Calculated properties

[GGA-PBEsol] In2Ga3As4P in I-4m2: bulk modulus = 65 GPa
[GGA-PBEsol] CsLi2SeCl in I4mm: bulk modulus = 19 GPa